DFT results

crystal  symmetry  method  remark  mixing energy relative to Al2ZrO5 and Al2HfO5 in the Cmcm structure [meV atom⁻¹]
Al4HfO10Zr  No. 38  DFT-PBE  doubtful: it includes the strain energy of another functional's geometry  0.057